Calculated properties

crystal	space group	case	theory	remark	result
α-Al2O3	R-3c	Ca on Al's site, charge +1, spin 1, about C1 symmetry, nucleus: O with 4 Al at 1.87 to 2.16 Å and 1 O at 2.14 Å, with the most spin, mean of 2 alike	PBEsol on HSE06 geometries	-	isotropic ¹⁷O hyperfine coupling a -17.4 MHz; axial ¹⁷O hyperfine coupling b (A∥ = a + 2b) -29.8 MHz; quadrupole coupling eQVzz/h of ¹⁷O -5.74 MHz; net spin on the atom (in its Voronoi cell) 0.371 electrons
monoclinic gallium sesquioxide	-	defect pair of N substituting for O and Fe substituting for Ga, charge +1, spin 5/2, on the Ga site with 6 O at a mean 2.00 Å and the O site with 3 Ga at a mean 1.87 Å, about Cs symmetry, nucleus: O with 3 Ga at 1.82 to 2.06 Å and 1 Fe at 2.13 Å, 2.13 Å from the atom with the most spin, mean of 2 alike	r²SCAN on HSE06 geometries	in a test radical the isotropic part was over 25% off the all-electron value	isotropic ¹⁷O hyperfine coupling a -10.8 MHz; axial ¹⁷O hyperfine coupling b (A∥ = a + 2b) -2.80 MHz
hafnon (hafnium(IV) silicate)	-	defect pair of a Hf vacancy defect and a Si antisite on the Hf site, charge -1, spin 1/2, about C1 symmetry, nucleus: O with 1 Si at 1.70 Å and 1 Hf at 2.36 Å, with the most spin	PBEsol on HSE06 geometries	-	isotropic ¹⁷O hyperfine coupling a -17.6 MHz; axial ¹⁷O hyperfine coupling b (A∥ = a + 2b) -87.8 MHz; quadrupole coupling eQVzz/h of ¹⁷O -8.94 MHz; net spin on the atom (in its Voronoi cell) 0.603 electrons
monoclinic ZrO2	P21/c	Ga on Zr's site next to Ta on Zr's site, charge -1, spin 1/2, about C1 symmetry, nucleus: O with 1 Ta at 2.02 Å and 2 Zr at 2.11 to 2.15 Å, 2.02 Å from the atom with the most spin	DD-PBE0 on HSE06 geometries	-	isotropic ¹⁷O hyperfine coupling a 3.28 MHz; axial ¹⁷O hyperfine coupling b (A∥ = a + 2b) -2.62 MHz; quadrupole coupling eQVzz/h of ¹⁷O -1.49 MHz; net spin on the atom (in its Voronoi cell) 0.025 electrons
m-hafnium(IV) oxide	-	defect pair of Nb substituting for Hf and In substituting for Hf, charge +1, spin 1/2, about C1 symmetry, nucleus: O with 2 Hf at 2.03 to 2.09 Å and 1 In at 2.09 Å, 2.81 Å from the atom with the most spin	hybrid DFT (HSE06)	-	isotropic ¹⁷O hyperfine coupling a -3.31 MHz; axial ¹⁷O hyperfine coupling b (A∥ = a + 2b) -3.87 MHz; quadrupole coupling eQVzz/h of ¹⁷O -1.99 MHz; field-gradient asymmetry η 0.48; net spin on the atom (in its Voronoi cell) 0.019 electrons; net s spin on the atom (in its PAW sphere) 0.001 electrons
cubic yttrium sesquioxide	-	defect pair of interstitial H and Ca substituting for Y, charge -1, spin 1/2, on the Y site with 6 O at a mean 2.28 Å, about C1 symmetry, nucleus: O with 4 Y at 2.24 to 2.34 Å and 1 H at 2.54 Å, 2.54 Å from the atom with the most spin, mean of 2 alike	r²SCAN on HSE06 geometries	this charge is never the stable one; in a test radical the isotropic part was over 25% off the all-electron value	isotropic ¹⁷O hyperfine coupling a -13.1 MHz; axial ¹⁷O hyperfine coupling b (A∥ = a + 2b) -7.25 MHz
α-quartz silicon(IV) oxide	P3221	defect pair of Hf substituting for Si and Hf substituting for Si, charge +1, spin 1/2, about C1 symmetry, nucleus: O with 1 Si at 1.62 Å and 1 Hf at 1.93 Å, 2.47 Å from the atom with the most spin	PBEsol on HSE06 geometries	-	isotropic ¹⁷O hyperfine coupling a -16.9 MHz; axial ¹⁷O hyperfine coupling b (A∥ = a + 2b) -20.5 MHz; quadrupole coupling eQVzz/h of ¹⁷O -2.18 MHz; net spin on the atom (in its Voronoi cell) 0.127 electrons
periclase (magnesium monoxide)	-	defect pair of Ti substituting for Mg and Sc substituting for Mg, charge 0, spin 3/2, about C2v symmetry, nucleus: O with 6 Mg at 2.08 to 2.11 Å, 4.7 Å from the atom with the most spin, mean of 2 alike	PBEsol on HSE06 geometries	-	isotropic ¹⁷O hyperfine coupling a -1.01 MHz; axial ¹⁷O hyperfine coupling b (A∥ = a + 2b) -0.12 MHz; quadrupole coupling eQVzz/h of ¹⁷O 0.41 MHz; net spin on the atom (in its Voronoi cell) 0.002 electrons
HfZrO4	Pc	Ga on Hf's site next to Ga on Hf's site, polar orthorhombic phase, Hf and Zr in alternate (001) planes, charge -1, spin 1/2, about C1 symmetry, nucleus: O with 1 Hf at 2.04 Å, 1 Ga at 2.16 Å, 1 Zr at 2.16 Å and 1 O at 2.27 Å, 2.27 Å from the atom with the most spin	r²SCAN on HSE06 geometries	this charge is never the stable one; in a test radical the isotropic part was over 25% off the all-electron value	isotropic ¹⁷O hyperfine coupling a -74.8 MHz; axial ¹⁷O hyperfine coupling b (A∥ = a + 2b) -45.3 MHz
α-quartz germanium(IV) oxide	P3121	defect pair of Y substituting for Ge and N substituting for O, charge 0, spin 1, about C1 symmetry, nucleus: O with 1 Ge at 1.70 Å and 1 Y at 2.08 Å, 2.91 Å from the atom with the most spin	hybrid DFT (HSE06)	-	isotropic ¹⁷O hyperfine coupling a -4.15 MHz; axial ¹⁷O hyperfine coupling b (A∥ = a + 2b) -1.98 MHz; quadrupole coupling eQVzz/h of ¹⁷O -6.04 MHz; field-gradient asymmetry η 0.12; net spin on the atom (in its Voronoi cell) 0.021 electrons; net s spin on the atom (in its PAW sphere) 0.001 electrons
bixbyite In2O3	Ia-3	Ga on In's site next to Mo on In's site, charge +2, spin 1/2, on the In site with 6 O at a mean 2.19 Å and the In site with 6 O at a mean 2.19 Å, about C1 symmetry, nucleus: O with 1 Mo at 1.95 Å and 3 In at 2.29 to 2.32 Å, 1.95 Å from the atom with the most spin	PBEsol on HSE06 geometries	-	isotropic ¹⁷O hyperfine coupling a -7.05 MHz; axial ¹⁷O hyperfine coupling b (A∥ = a + 2b) -6.30 MHz; quadrupole coupling eQVzz/h of ¹⁷O 1.95 MHz; net spin on the atom (in its Voronoi cell) 0.045 electrons